Calculated properties

The reaction Mo(CO)6 → Mo(CO)5* + CO at a full inhibitor layer of CF3COOH (bound by CF3COOH + OH* → C2O2F3* + H2O; 3.6 per nm²), less one molecule per cell, on amorphous Al$_2$O$_3$ surface with an OH density of 7.2 nm⁻² (1.11 nm² supercell, gas pressure 10 Pa) was studied in transition-state theory on optB88-vdW//r2SCAN+rVV10 (remark: not checked against measurements; one patch of a glass that a learned potential made; the slab has a lower form; with estimated vibrations), where its log10[k(250 °C)/s⁻¹] for the adsorbed precursor state reacting equals -3.0.
Within transition-state theory on rev-vdW-DF2//r2SCAN+rVV10, the reaction [C4H7O]* + HfCp(NMe2)3 → NMe2* + [C4H7O]Hf(C5H5)(NMe2)2* (HfCp(NMe2)3 = (cyclopentadienyl)tris(dimethylamido)hafnium) at a full inhibitor layer of butanal (bound by butanal → C4H7O* + ½ H2; 3.8 per nm²), less one molecule per cell, on clean ruthenium (0001) surface (1.57 nm² supercell, gas pressure 10 Pa) (remark: not checked against measurements; from a constrained structure, not a true saddle; with estimated vibrations) is found to have a log10[k(250 °C)/s⁻¹] for the adsorbed precursor state reacting of 0.1.
The reaction [C2H3O2]* + MoF6 → F* + [C2H3O2]MoF5* at a full inhibitor layer of acetic acid (bound by AcOH → C2H3O2* + ½ H2; 7.4 per nm²), less one molecule per cell, on clean tungsten (110) surface (1.48 nm² supercell, gas pressure 10 Pa) was studied in transition-state theory on rev-vdW-DF2//r2SCAN+rVV10 (remark: not checked against measurements; each molecule is taken to wait as the bound ion; from a constrained structure, not a true saddle; its electronic state is in doubt; the adsorbed precursor is ionized, so this holds only at about one per cell; with estimated vibrations), where its log10[k(400 °C)/s⁻¹] for the adsorbed precursor state reacting equals -11.9.
Within transition-state theory on rev-vdW-DF2//r2SCAN+rVV10, the reaction Hf(NMe2)4 → Hf(NMe2)3* + NMe2* (Hf(NMe2)4 = tetrakis(dimethylamido)hafnium) at a full inhibitor layer of bis(dimethylamino)dimethylsilane (bound by SiMe2(NMe2)2 + H* → SiC4H12N* + C2H7N; 1.4 per nm²), less one molecule per cell, on OH-covered Cu$_2$O(100) (5.6 bridging OH per nm²), a model for native Cu oxide (1.43 nm² supercell, gas pressure 10 Pa) (remark: not checked against measurements; from a constrained structure, not a true saddle; with estimated vibrations) is found to have a log10[k(250 °C)/s⁻¹] for the adsorbed precursor state reacting of 6.6.
Within transition-state theory on rev-vdW-DF2//r2SCAN+rVV10, the reaction Ru(EtCp)2 → Ru(EtCp)* + EtCp* (Ru(EtCp)2 = bis(ethylcyclopentadienyl)ruthenium) at a full inhibitor layer of butanal (bound by butanal → C4H7O* + ½ H2; 5.9 per nm²) on clean molybdenum (110) surface (1.54 nm² supercell, gas pressure 10 Pa) (remark: not checked against measurements; a structure isn't fully relaxed; from a constrained structure, not a true saddle; its electronic state is in doubt; with estimated vibrations) is found to have a log10[k(250 °C)/s⁻¹] for the adsorbed precursor state reacting of -69.5.
The reaction N-H* + SiHCl3 → N-SiCl3* + H2 on amorphous Si$_3$N$_4$, surface groups: 4.3 NH$_2$/nm² + 4.3 NH/nm² (1.16 nm² supercell, gas pressure 10 Pa) was studied in transition-state theory on optB88-vdW//r2SCAN+rVV10 (remark: r2SCAN+rVV10 missed its lab check on sticking probabilities; includes a surface proton's move; its edge-sharing tetrahedra may be unusually reactive; one patch of a glass that a learned potential made; other bonds change too; the slab has a lower form; with estimated vibrations), where its log10[k(250 °C)/s⁻¹] for the adsorbed precursor state reacting equals 3.9.
The reaction Si-H* + Ru(tmm)(CO)3 → Si-Ru(CO)3(tmm·H)* (Ru(tmm)(CO)3 = tricarbonyl(trimethylenemethane)ruthenium) on α-cristobalite SiO2(101) with 4.9 Si-H per nm² (1.63 nm² cell, gas at 10 Pa) was studied in transition-state theory on ωB97M-V//r2SCAN+rVV10 (remark: r2SCAN+rVV10 missed its lab check on sticking probabilities; with estimated vibrations), where its log10[k(250 °C)/s⁻¹] for the adsorbed precursor state reacting equals -12.4.
Within transition-state theory on ωB97M-V//r2SCAN+rVV10, the reaction AlMe2(OiPr) → AlMe(OiPr)* + Me* (AlMe2(OiPr) = isopropoxodimethylaluminium) on amorphous HfO2 with 6.7 OH per nm² (1.19 nm² cell, gas at 10 Pa) (remark: r2SCAN+rVV10 missed its lab check on sticking probabilities; includes a rearrangement of the surface; one patch of a glass that a learned potential made; with estimated vibrations) is found to have a log10[k(250 °C)/s⁻¹] for the adsorbed precursor state reacting of 5.1.
The reaction MoO2Cl2 → MoO2Cl* + Cl* at a full inhibitor layer of butylphosphonic acid (bound by BuPO3H2 → PC4H10O3* + ½ H2; 5.4 per nm²) on bare Cu(111) (1.48 nm² cell, gas at 10 Pa) was studied in transition-state theory on optB88-vdW//r2SCAN+rVV10 (remark: not checked against measurements; from a constrained structure, not a true saddle; includes a rearrangement of the surface; the inhibitors move aside, over an unknown barrier; the top may be a constrained point on the way into the layer; with estimated vibrations), where its log10[k(400 °C)/s⁻¹] for the adsorbed precursor state reacting equals -4.3.
The reaction Ru(C6H6)(chd) → Ru(chd)* + C6H6* (Ru(C6H6)(chd) = (benzene)(1,3-cyclohexadiene)ruthenium) at a full inhibitor layer of aniline (bound by aniline → C6H6N* + ½ H2; 4.5 per nm²) on bare TiN(100) (1.78 nm² cell, gas at 10 Pa) was studied in transition-state theory on rev-vdW-DF2//r2SCAN+rVV10 (remark: not checked against measurements; a structure isn't fully relaxed; from a constrained structure, not a true saddle; with estimated vibrations), where its log10[k(250 °C)/s⁻¹] for the adsorbed precursor state reacting equals -51.2.
Within transition-state theory on optB88-vdW//r2SCAN+rVV10, the reaction [C6H6N]* + Ru(tmm)(CO)3 → [C6H6N]Ru(tmm)(CO)2* + CO (Ru(tmm)(CO)3 = tricarbonyl(trimethylenemethane)ruthenium) at a full inhibitor layer of aniline (bound by aniline + OH* → C6H6N* + H2O; 3.9 per nm²), less one molecule per cell, on amorphous Ta2O5 with 4.7 OH per nm² (1.27 nm² cell, gas at 10 Pa) (remark: not checked against measurements; from a constrained structure, not a true saddle; one patch of a glass that a learned potential made; the slab has a lower form; with estimated vibrations) is found to have a log10[k(250 °C)/s⁻¹] for the adsorbed precursor state reacting of -9.9.
Within transition-state theory on rev-vdW-DF2//r2SCAN+rVV10, the reaction N-H* + MoOCl4 → N-MoOCl3* + HCl on amorphous Si2N2O with 1.7 NH2, 3.4 OH and 3.4 NH per nm² (1.18 nm² cell, gas at 10 Pa) (remark: this method missed its lab check on sticking probabilities; a lower path may exist; its edge-sharing tetrahedra may be unusually reactive; its electronic state is in doubt; one patch of a glass that a learned potential made; other bonds change too; the slab has a lower form; with estimated vibrations) is found to have a log10[k(250 °C)/s⁻¹] for the adsorbed precursor state reacting of 3.9.
The reaction O-H* + Hf(MeCp)2Me(OMe) → O-Hf(MeCp)2(OMe)* + CH4 (Hf(MeCp)2Me(OMe) = methoxo(methyl)bis(methylcyclopentadienyl)hafnium) on amorphous MoO$_3$ with an OH density of 4.1 nm⁻², as a model of native Mo oxide (1.46 nm² supercell, gas pressure 10 Pa) was studied in transition-state theory on rev-vdW-DF2//r2SCAN+rVV10 (remark: this method missed its lab check on sticking probabilities; a lower, reacted state exists; an electron probably moves on adsorption; an upper limit; from a constrained structure, not a true saddle; one patch of a glass that a learned potential made; with estimated vibrations), where its log10[k(250 °C)/s⁻¹] for the adsorbed precursor state reacting equals 4.1.